Nb3WTe6Se2 (Imm2); r2SCAN+rVV10; mean Bader basin volume (Nb) 15.3 Å³; mean Bader basin volume (W) 16.7 Å³; mean Bader basin volume (Te) 31.5 Å³; mean Bader basin volume (Se) 26.2 Å³
YMgAuZn (F-43m); r²SCAN; bulk modulus 80 GPa